First-principles data

compound & space group & case & theory & integrated spin magnetization in the atom's Voronoi volume [electrons] \\
\hline
orthorhombic Si$_2$N$_2$O & Cmc2$_1$, orthorhombic & point defect $\mathrm{Ti_{Si}}$, charge -1, spin 1/2, about C1 symmetry, nucleus: Si with 1 O at 1.63 Å and 3 N at 1.67 to 1.74 Å, 3.02 Å from the atom with the most spin & PBEsol on HSE06 geometries & 0.004 \\